DFT results

* Ta₂Nb₃O₁₂ (tantalum niobium oxide) (#60): DFT-r2SCAN (remark: the magnetic order is undecided) maximum local magnetic moment 0.08 μ_B, μ_0M 0.03 T, Fermi-level spin polarization magnitude 47 %, magnetic energy difference ΔE = E_other − E_FM (lowest-energy other order) 1 meV per magnetic atom
* Ti₂SiC (#194), magnesium in an interstitial position: DFT-r2SCAN insertion voltage for a single Mg atom -1.16 V, volume change on inserting one Mg atom 17.3 Å³, net cell magnetic moment change ΔM for one added Mg atom 0.00 μ_B
* Ca₂Fe₂Ni₁₅ intermetallic (#166), (011̄2) facet: DFT-r2SCAN surface energy σ 1.95 J/m2
* NaPaO₃ (sodium protactinium oxide) (#221): r2SCAN, without spin-orbit coupling, over all directions electron band mass 3.27 mₑ
* (010)-oriented Zn₇CdTe₈O₃₂ surface (#5): DFT-r2SCAN surface energy σ 0.66 J/m2
* Na₆FeS₄O₁₆ (#14): DFT-HSE06 calculated band gap 4.23 eV
* Cu₅Ge₂ (copper germanide) (#63): revTPSS density ρ 8.46 g/cm^3, Fermi-level density of states 0.34 per eV per atom
* Sb₄AsTe₇ (#164), neutral tellurium monovacancy: r2SCAN+rVV10 vacancy-induced change in total magnetic moment 0.00 μ_B
* Ho2Os2Al (Immm): DFT-r2SCAN bulk modulus 128 GPa
* (100)-oriented silicon dicarbodiimide surface (#224): DFT-r2SCAN surface energy σ 1.13 J/m2
* Ti₃Zn₃O (titanium zinc oxide) (#227), (311) facet: DFT-PBEsol surface energy σ 1.99 J/m2
* monoclinic gallium telluride, lithium in an interstitial position: r2SCAN+rVV10, against HSE06's band edges donor ionization energy 0.07 eV, acceptor level position above E_v 1.61 eV, ionisation energy of the defect's deepest level with respect to the closer band edge 0.07 eV
* MnFe intermetallic (#51), (001) facet, slab: large: DFT-r2SCAN meta-GGA (r2SCAN) adsorption energy for *N -1.14 eV, meta-GGA (r2SCAN) adsorption energy for *O -0.84 eV, r2SCAN adsorption energy of N relative to that of O -0.298 eV
* Y₂Zr₃Si₄ (yttrium zirconium silicide) (#14): DFT-r2SCAN bulk modulus 115 GPa
* AgCdGaTe₃ (silver cadmium gallium telluride) (#8): r2SCAN+rVV10 E_form -0.35 eV/atom
* TcCo5Ga4 (P4/mmm): DFT-r2SCAN bulk modulus 191 GPa
* W2Si (I4/mcm): DFT-r2SCAN average vacancy-set energy 1.85 eV
* La₂MgRuO₆ (lanthanum magnesium ruthenium oxide) (#148): DFT-r2SCAN E_form -2.87 eV/atom
* (130)-oriented Hf₃SiN surface (#63): the study of adsorption in BEEF-vdW (on RPBE's structures) BEEF-vdW ensemble uncertainty in the H adsorption energy 0.07 eV
* Ni5AsTe2 (I4/mmm): r2SCAN+rVV10 bulk modulus 44 GPa
* (101̄0)-oriented ditantalum nitride surface (#162): DFT-r2SCAN surface energy σ 3.00 J/m2
* SrGeSe2 (Pmc21): DFT-r2SCAN magnetic moment 0.00 μB per atom
* ScNiBa₂PO₃ (#129), no spin: DFT-r2SCAN calculated band gap 0.00 eV
* In₄CdSb₄Se (#8): HSE06+D3 calculated band gap 0.66 eV